Within r2SCAN+rVV10, initially bare Ta(110), after adsorbing 6.5 O per nm² (0.92 nm² cell) (remark: from a provisional projection) is found to have an initial mean ICOHP of intact Ta–Ta backbonds, surface Ta later bonded to 2 added O of -2.38 eV and a final-state average ICOHP of the unbroken back bonds to Ta of surface Ta atoms having 2 added O neighbors of -1.85 eV.